According to r2SCAN ΔSCF on r2SCAN+rVV10 geometries, a surface Hf atom (bonded to 4 O, 2 F and H, and to C of the adsorbate; 1.0 Å below the adsorbate-free surface's top heavy atom) beside intact adsorbed ZnEt2 on fluorinated (001) surface of monoclinic HfO$_2$ with a bridging F coverage of 7.6 nm⁻² (coverage 0.95 per nm²) (remark: its lab check passed, but had no case like this; one of several forms of this termination; the surface is metastable, as it has a lower form; its calibration, in a metal, may not carry over; less sure for a transition metal in a compound) has a core-level Hf 4f7/2 binding energy (from the vacuum level of the adsorbate-free surface, calibrated to one measured line) of 22.73 eV.
At the r2SCAN+rVV10 level, Hf$_{0.5}$Zr$_{0.5}$O$_2$:Zn,W (6.25 and 6.25 cat%, respectively) in the monoclinic P21/c phase (stress-free, one quasi-random Hf14Zr14Zn2W2O64 cell) (remark: not checked against measurements) shows a mean optical permittivity of 4.87.
According to r2SCAN ΔSCF on r2SCAN+rVV10 geometries, a surface Mo atom (bonded to 10 Mo, and to Si of the adsorbate; level with the adsorbate-free surface's top heavy atom) beside reacted SiMeCl3 (split into CH3Si (on Mo) and 3 × Cl (on Mo)) on clean Mo(110) (coverage 0.89 per nm²) (remark: its lab check passed, but had no case like this; other products may be lower) has a core-level Mo 3d5/2 binding energy (from the Fermi level, calibrated to one measured line) of 227.61 eV, a core-level Mo 3d5/2 binding-energy shift (relative to the substrate's own line) of -0.29 eV, an initial-state part of the Mo 3d5/2 shift (relative to the substrate's own line) of -0.26 eV and a final-state (screening) part of the Mo 3d5/2 shift (relative to the substrate's own line) of -0.03 eV.
According to r2SCAN on HSE06 geometries, Zn at the Y position in C-type O$_3$Y$_2$ (charge -2, spin 1/2, on the Y site with 6 O at a mean 2.28 Å, about C1 symmetry, nucleus: O with 1 Zn at 2.00 Å and 3 Y at 2.24 to 2.29 Å, 2.0 Å from the atom with the most spin) (remark: this charge is never the stable one) has a quadrupole coupling eQVzz/h of ¹⁷O of -2.54 MHz and a net spin on the atom (in its Voronoi cell) of 0.051 electrons.
According to r2SCAN+rVV10, the reaction O-Mg(C5H5)* + H2O2 → O-Mg(OOH)* + CpH (co-reactant's ligand exchange; following O-H* + MgCp2 → O-Mg(C5H5)* + CpH; the grafted Mg is bonded to one O and one OH of the surface) on α-cristobalite SiO$_2$(101) surface with 4.9 single silanol groups/nm² (1.63 nm² cell) has a highest occupied level of the slab (before the step, relative to vacuum) of -5.92 eV, a lowest unoccupied level of the slab (before the step, relative to vacuum) of -1.74 eV, a change in the cell's outward dipole (at the transition state, from the surface before the step) of 0.28 e Å and a Hirshfeld charge of the reacting Mg atom (at the transition state) of 0.48 e.
At the rev-vdW-DF2 level, the reaction RuCp2(g) + CH3CH2OH(g) → Ru(s) + 2 CpH(g) + CH3CHO(g) (remark: this method missed its lab check, putting depositions too far uphill) shows a reaction free energy with each gas at 1 bar (200 °C) of -0.16 eV.
According to r2SCAN-D4//ωB97X-D3(BJ), the gas-phase insertion SiHCl3 + GeH2 → GeH2ClSiHCl2 (remark: the same calculation in ωB97M-V missed its lab check on activation energies) has an activation enthalpy at 298 K (from separated reactants, singlet path) of -10.8 kJ/mol.
According to DFT-PBEsol, RhAl (CsCl prototype), Σ3 (111)[1$\bar{1}$0] symmetric tilt GB, O interstitial (one solute atom per 0.61 nm²) (remark: not checked against measurements) has a segregation energy from an interstitial site in bulk RhAl (negative if bound) (most stable site) of -1.07 eV.
At the CCSD(T)//ωB97X-D3(BJ) level, gaseous SbMe2(NEt2) (name: (diethylamido)dimethylantimony) (remark: not checked against measurements) shows a vertical ionization energy of 7.69 eV and an adiabatic ionization energy of 7.16 eV.
According to HISS, Si-on-Hf substitutional defect near the amorphous HfO$_2$/amorphous SiO$_2$ heterointerface (0.3 Å into the amorphous HfO2 from interface 2, at a site bonded to 7 O) (remark: one site in one model; a metastable level in HSE06; involves a charge at which the stack's own anions bond to each other; not converged with the cell's size; the same calculation in HSE06 missed its lab check) has a transition level above valence band of amorphous HfO2 (+2/+1) of 2.05 eV.
According to r2SCAN ΔSCF on r2SCAN+rVV10 geometries, a C atom (in a molecule with no bond to the surface; bonded to 2 O and C) of intact adsorbed EtCOOH on Si(100)-(2×1), with one OH and one H on each dimer, and every OH on the same side of the row (coverage 0.85 per nm²) (remark: the surface is metastable, as it has a lower form; at best metastable, as a reacted form is lower; less sure, as electrons probably drifted into a level that the hole pulls down) has a core-level C 1s binding energy (from the vacuum level of the adsorbate-free surface, calibrated to one measured line) of 293.53 eV.
At the rev-vdW-DF2 level, subsurface interstitial O under the stepped Ir(211) surface (the most weakly bound atom of an adsorbed layer of 15.1 O atoms/nm² (11 per cell), with the others left on the surface, most stable site up to 2.15 Å deep) (remark: this method missed its lab check on pure metals) shows an energy relative to O on the surface of 0.01 eV.
According to DFT-r2SCAN, an unsupported 1.45-nm-thick nanosheet with (010) faces, made of SiTi (Pnma, No. 62) (8 atomic layers, 300 K, current along [100]) (remark: not checked against measurements) has a ballistic conductance per width (Fermi level shifted by -0.2 eV) of 5.36 G₀/nm, a ballistic conductance per width (Fermi level shifted by -0.1 eV) of 3.83 G₀/nm, a ballistic conductance per width (Fermi level shifted by +0.1 eV) of 3.76 G₀/nm and a ballistic conductance per width (Fermi level shifted by +0.2 eV) of 4.80 G₀/nm.
According to DFT-r2SCAN, P at a vacancy trap on the Si sublattice of NbSi$_2$ (P6$_2$22, No. 180) (P next to 5 Nb and 7 Si) (remark: rough, from a coarse k-mesh) has a relaxation volume of -1.4 Å³.
According to DD-PBE0, H interstitial in amorphous In-Sn-Zn-O (In:Sn:Zn = 1:1:1) (150-atom sample no. 6) (remark: a learned potential made the glass; not checked against measurements) has a transition level below conduction band (+1/-1, between each charge's most stable site, counting only the hydride at -1) of -1.04 eV and a transition level below conduction band (+1/-1, between each charge's most stable site) of -0.55 eV.
According to rev-vdW-DF2, bond scission SiHCl$_3$* → SiHCl$_2$* + Cl* on Ni/Si-terminated NiSi(111) bearing 1.9 coadsorbed dimethylaminopropoxide (dmap) per nm² (1.54 nm² cell, dmap: 1-dimethylamino-2-propoxide) (remark: the layer has a lower arrangement that the search missed; the saddle is mainly another motion than the bond's breaking) has a Si-Cl distance in the transition state (breaking bond) of 2.06 Å, a magnitude of the transition state's imaginary frequency (rigid slab) of 91 cm-1, a net Bader charge on the adsorbate in the transition state of -0.17 e and a zero-point correction to the forward barrier of -0.04 eV.
At the LAK on r2SCAN geometries level, a Ga atom (bonded to 4 O; to 5 O without the defect; 2.22 Å from the defect) at an O vacancy (charge 0; the missing O was bonded to 2 In and 2 Ga; nearest metals Ga at 1.6 Å, In at 2.1 Å, Ga at 2.2 Å, In at 2.4 Å and Ga at 3.4 Å) in non-crystalline In-Ga oxide of metal composition In:Ga = 2:1 (remark: such values missed their lab check; a learned potential made the glass; the structure isn't a minimum in HSE06) shows a quadrupole coupling C_Q of ⁷¹Ga of 35.8 MHz.
According to r2SCAN on HSE06 geometries, Y at the La position in A-type La$_2$O$_3$ (charge +1, spin 1/2, about C1 symmetry, nucleus: O with 1 Y at 2.26 Å and 3 La at 2.38 to 2.52 Å, 2.96 Å from the atom with the most spin) has a quadrupole coupling eQVzz/h of ¹⁷O of -1.95 MHz and a net spin on the atom (in its Voronoi cell) of 0.083 electrons.
At the HSE06 on r2SCAN geometries level, a Zn atom (bonded to 3 O; 2.93 Å from the defect) at interstitial H (charge +1; as a hydroxyl; nearest metals Ga at 2.3 Å, Ga at 2.5 Å, Ga at 2.5 Å, Ga at 2.7 Å and Zn at 2.8 Å) in non-crystalline Ga-Zn oxide of metal composition Ga:Zn = 2:1 (remark: such values missed their lab check; a learned potential made the glass; includes a lasting rearrangement of the glass; the sign means little, as η is near 1) shows a quadrupole coupling C_Q of ⁶⁷Zn of 43.5 MHz.
According to DD-r2SCAN, the F interstitial complexed with Cl at the C position in 4H-CSi (P6$_3$mc, No. 186) (on the quasi-cubic site of C, net spin 0 μB at charge +2 and 1 μB at charge +1) (remark: other motions may carry the capture; the carrier moves to other atoms on the way, and a lower barrier may exist; such barriers missed their lab check, and real ones can be far lower) has a Marcus capture barrier (electron capture at charge +2) of 0.12 eV.
At the r2SCAN+rVV10 with HSE06 band edges level, P at the Sb position in BiSbTe$_3$ (P2/m, No. 10) (an ordered alloy) (remark: a further charge may be stable; this method missed its lab check) shows an only stable charge of 0.00 e.
According to rev-vdW-DF2//r2SCAN+rVV10, the etch step NF3(g) → F (on 1 Al) + NF2 (on 1 O), with the surface's O-Al and O-Al formed (NF3 breaking its N-F bond) on clean α-Al$_2$O$_3$(0001) (1.37 nm² cell) (remark: not checked against measurements; a lower path may exist) has an activation barrier (from the adsorbed state) of 0.30 eV, a transition-state energy (relative to the separated reactants) of -0.16 eV, a reverse barrier of 1.60 eV and an overall barrier (largest rise from any state to a later one) of 0.30 eV.
According to ωB97M-V/SMD//B3LYP-D4, F⁻-induced Si–Ge bond scission in the SiGe model cluster Si(GeH$_3$)(SiH$_3$)(OH)-GeH$_3$ in water (3 further explicit waters, etchant at 1 mol/L, associative path) (remark: this method missed its lab check; no saddle was found, so a constrained structure stands in for it) has an electronic energy of the second transition state relative to the separated reactants (Si-Ge breaks) of -33.8 kJ/mol.
According to DD-PBE0 on HSE06 geometries, Mn at the Ga position in wurtzite GaN (P6$_3$mc, No. 186) (charge +1, spin 3/2, about Cs symmetry, nucleus: Ga with 4 N at 1.93 to 1.95 Å, 3.23 Å from the atom with the most spin, mean of 2 alike) has a quadrupole coupling eQVzz/h of ⁶⁹Ga of 7.31 MHz and a net spin on the atom (in its Voronoi cell) of 0.014 electrons.